Computed values

| crystal | symmetry | system | functional | remark | result | experiment |
|---|---|---|---|---|---|---|
| CdAlSbTe | R3m | - | r2SCAN | without LO-TO splitting | highest optical phonon frequency at Γ 301 cm⁻¹ | - |
| Hg$_4$S$_3$Te | P$\bar{4}$m2 | - | Stillinger-Weber (force field) | - | Hill-averaged shear modulus G$_H$ 19.22 GPa; Young's modulus (Voigt–Reuss–Hill average) 52.05 GPa; single-crystal elastic constant C11 82.08 GPa; single-crystal elastic constant C12 42.40 GPa; single-crystal elastic constant C13 51.28 GPa; single-crystal elastic constant C33 80.91 GPa | - |
| intermetallic Li$_5$Ag | P$\bar{6}$2m | - | HISS+SOC | without LO-TO splitting | highest optical phonon frequency at Γ 359 cm⁻¹ | - |
| intermetallic Co$_2$NiAl | P4/mmm | -3% [110] uniaxial strain | LDA | - | density of states within about 0.2 eV of the Fermi energy 1.190 states/eV per atom; ⟨v$_F$⟩ 1.997 10⁵ m/s; electron spin polarization in an energy window around E$_F$ -59.50 %; max. atomic spin moment m$_s$ 1.183 Bohr magnetons; elastic strain energy 8.509 meV/atom; applied uniaxial stress (σ > 0 for tension) -9.495 GPa | - |
| HfZrN$_2$O | I4mm | - | optB88-vdW+U | - | volume per atom 18 Å3/atom | - |
| potassium copper oxide KCu$_3$O$_2$ | P$\bar{3}$m1 | - | PBEsol | - | lowest ω$_{opt}$(Γ) (< 0 if imaginary) 40.69 cm⁻¹; mean high-frequency relative permittivity 5.117; n$_∞$ (orientational average) 2.262 | - |
| B$_6$P (boron subphosphide) | R$\bar{3}$m | P = 15 GPa | r2SCAN | - | CBM effective mass 0.36 mₑ | - |
| Ba$_2$N$_2$Cl | C2/c | - | r2SCAN | without LO-TO splitting | highest optical phonon frequency at Γ 1296 cm⁻¹ | - |
| VWSi2C4 | P3m1 | on the lattice of HfWSi2C4 | BLYP | - | density of states within about 0.2 eV of the Fermi energy 0.512 states/eV per atom | - |
| CdZn$_3$Se$_3$Te | Pmm2 | - | LDA | - | volume per atom 25 Å3/atom | - |
| silver lead bromide AgPbBr$_3$ | Pm | - | PBEsol | - | E$_{form}$ -0.7 eV atom⁻¹ | - |
| SnO$_2$ (tin dioxide) | I$\bar{4}$ | - | r2SCAN | - | mass per unit volume 3.575 g/cm³; average nearest-neighbor distance 1.939 Å; lattice parameter a 9.848 Å; lattice parameter c 5.774 Å; average distance from the Sn site to its 4 nearest neighbors 1.941 Å | SnO2 (cassiterite, P42/mnm): density = 7 g/cm³ (synthetic) |